Calculations on Ga2O3 (R-3c) (corundum-type structure, in tension along [10-10], other stresses relaxed) with r2SCAN (remark: on a k-mesh that may miss the band edges) yield a computed bandgap under a tensile strain of 0% of 3.46 eV, a computed bandgap under a tensile strain of 1% of 3.40 eV, a computed bandgap under a tensile strain of 2.5% of 3.31 eV, a computed bandgap under a tensile strain of 5% of 3.13 eV, a computed bandgap under a tensile strain of 7.5% of 2.95 eV and a computed bandgap under a tensile strain of 8.8% of 2.86 eV.
With r2SCAN, we obtain for cubic AlAs (F-43m) (constant hydrostatic P = −2 GPa, tension ∥ [100], other σ$_{ij}$ relaxed, σ and ε referenced to the state under P alone) (remark: on a k-mesh that may miss the band edges) a computed bandgap under a tensile strain of 12.5% of 1.35 eV, a computed bandgap under a tensile strain of 15% of 1.06 eV, a computed bandgap under a tensile strain of 17.5% of 0.74 eV, a computed bandgap under a tensile strain of 20% of 0.42 eV, a computed bandgap under a tensile strain of 22.5% of 0.00 eV and a computed bandgap under a tensile strain of 25% of 0.00 eV.
Calculations on hexagonal CdS (P6$_3$mc) (wurtzite-type, stretched along [2-1-10] with transverse and shear stresses relaxed to zero) with r2SCAN (remark: on a k-mesh that may miss the band edges) yield a computed bandgap under a tensile strain of 19.5% of 1.37 eV, a computed bandgap under a tensile strain of 20% of 1.37 eV, a computed bandgap under a tensile strain of 20.6% of 1.38 eV and a computed bandgap under a tensile strain of 21.2% of 1.39 eV.
Calculations on InAs (F-43m) (in compression along [100], other stresses relaxed) with r2SCAN (remark: on a k-mesh that may miss the band edges) yield a computed band-gap energy at 0% strain in compression of 0.00 eV, a computed band-gap energy at 0.8% strain in compression of 0.00 eV, a computed band-gap energy at 2% strain in compression of 0.00 eV, a computed band-gap energy at 4% strain in compression of 0.00 eV, a computed band-gap energy at 6% strain in compression of 0.11 eV and a computed band-gap energy at 8% strain in compression of 0.15 eV.
With r2SCAN, we obtain for cleavage on the (001) plane of Bi2O2Se (I4/mmm) (anti-ThCr2Si2-type structure, cut between atomic planes 1.81 Å apart, with Se outermost on one side and Bi on the other) (remark: on a k-mesh that may miss the band edges) a computed band gap at a rigid opening of 1.05 Å of 0.00 eV, a computed band gap at a rigid opening of 1.4 Å of 0.00 eV, a computed band gap at a rigid opening of 1.9 Å of 0.00 eV, a computed band gap at a rigid opening of 2.6 Å of 0.00 eV and a computed band gap at a rigid opening of 3.6 Å of 0.00 eV.
Calculations on an ordered alloy with P on 1 of 16 Ge sites in Ge (Fd-3m) (neutral Ge15P cell of symmetry F-43m, in shear on (111) along [11-2], other stresses relaxed) with r2SCAN (remark: on a k-mesh that may miss the band edges) yield a computed band gap at 38.5% shear strain (highest occupied to lowest unoccupied level, zero if the dopant adds carriers) of 0.00 eV, a computed band gap at 42% shear strain (highest occupied to lowest unoccupied level, zero if the dopant adds carriers) of 0.00 eV and a computed band gap at 45.5% shear strain (highest occupied to lowest unoccupied level, zero if the dopant adds carriers) of 0.00 eV.
Calculations on cleavage along the (100) plane of tetragonal HfO$_2$ (P4$_2$/nmc) (tetragonal phase, slab split between planes separated by 1.79 Å, each face exposing both Hf and O) with r2SCAN (remark: on a k-mesh that may miss the band edges) yield a computed band gap at large rigid separation of 2.40 eV.
Calculations on an ordered alloy with germanium at a site fraction x = 1/8 on the gallium sublattice of GaAs (F-43m) (Ga$_7$GeAs$_8$ (F-43m), uncharged cell, pure shear stress on (111) along [11-2], other stresses zero) with r2SCAN (remark: on a k-mesh that may miss the band edges) yield a computed band gap at 38.5% shear strain (highest occupied to lowest unoccupied level, zero if the dopant adds carriers) of 0.00 eV, a computed band gap at 42% shear strain (highest occupied to lowest unoccupied level, zero if the dopant adds carriers) of 0.00 eV, a computed band gap at 45.5% shear strain (highest occupied to lowest unoccupied level, zero if the dopant adds carriers) of 0.00 eV and a computed band gap at 49% shear strain (highest occupied to lowest unoccupied level, zero if the dopant adds carriers) of 0.00 eV.
With r2SCAN, we obtain for cleavage fracture on a (111) plane decorated with As_Si substitutional defects in cubic Si (Fd-3m) (As areal density 7.8 nm⁻², i.e. 1 per 2D primitive cell, uncharged cell, interlayer spacing 2.36 Å at the cut) (remark: the guests' form in the crystal is probably only metastable; on a k-mesh that may miss the band edges) a computed band gap at a rigid opening of 0.25 Å of 0.00 eV, a computed band gap at a rigid opening of 0.45 Å of 0.00 eV, a computed band gap at a rigid opening of 0.65 Å of 0.00 eV, a computed band gap at a rigid opening of 0.9 Å of 0.00 eV, a computed band gap at a rigid opening of 1.4 Å of 0.00 eV and a computed band gap at a rigid opening of 2.2 Å of 0.50 eV.
With HSE06 on r²SCAN geometries, we obtain for ZnO (P63mc) (wurtzite structure, in uniaxial strain normal to (10-10), lateral lattice held) (remark: on a coarse k-mesh that may miss the band edges) a band gap at the r2SCAN maximum stress of 1.89 eV.
Calculations on cubic GaSb (F-43m) (pure shear stress on the (111) plane in the [1-10] direction) with HSE06 on r²SCAN geometries (remark: on a coarse k-mesh that may miss the band edges) yield a band gap at the r2SCAN maximum stress of 0.00 eV.
With r2SCAN, we obtain for cleavage along the (01-12) plane of trigonal SiO$_2$ (P3$_1$21) (α-quartz, cut through a 0.23 Å interplanar gap, terminations O and Si) (remark: the indices depend on the axes' setting, which may be turned 180° about c from the usual one; on a k-mesh that may miss the band edges) a computed band gap at a rigid opening of 1.4 Å of 0.18 eV, a computed band gap at a rigid opening of 1.9 Å of 0.00 eV, a computed band gap at a rigid opening of 2.6 Å of 0.06 eV and a computed band gap at a rigid opening of 3.6 Å of 0.10 eV.
With r2SCAN, we obtain for an ordered alloy with gallium at a site fraction x = 1/8 on the indium sublattice of InP (F-43m) (electrically neutral F-43m cell of In$_7$GaP$_8$, tensile test along [111], fully relaxed apart from the imposed strain) (remark: on a coarse k-mesh that may miss the band edges) a bandgap between the highest occupied and lowest unoccupied states at the maximum of the r2SCAN stress–strain curve (zero if the guest species contributes free carriers) of 0.00 eV.
With r2SCAN, we obtain for a free-standing 0.44 nm diameter [10-10] nanowire of Ta2N (P-3m1) (6 atoms per repeat, as Ta4N2) (remark: magnetic here, unlike the bulk, perhaps spuriously; functionals differ widely on its moments) a computed band gap energy E$_g$ of 0.16 eV. In experiments on undoped Ta2N (hexagonal, P63/mmc), the band gap is 0 eV (metallic, no gap).
With r2SCAN, we obtain for cubic SiC (F-43m) ([100] tensile test at a constant confining pressure of 8 GPa, other stresses relaxed, stress and strain measured from the hydrostatically compressed state) (remark: on a k-mesh that may miss the band edges) a computed bandgap under a tensile strain of 0% of 1.70 eV, a computed bandgap under a tensile strain of 1% of 1.63 eV, a computed bandgap under a tensile strain of 2.5% of 1.54 eV, a computed bandgap under a tensile strain of 5% of 1.38 eV, a computed bandgap under a tensile strain of 7.5% of 1.22 eV and a computed bandgap under a tensile strain of 10% of 1.07 eV.
With HSE06 on r²SCAN+rVV10 geometries, we obtain for rhombohedral Sb$_2$Te$_3$ (R-3m) (tetradymite structure, tensile loading in the [2-1-10] direction, all other stress components relaxed to zero) (remark: past the first instability in r2SCAN+rVV10; on a coarse k-mesh that may miss the band edges) a band-gap energy at the r2SCAN+rVV10 stress maximum of 0.00 eV.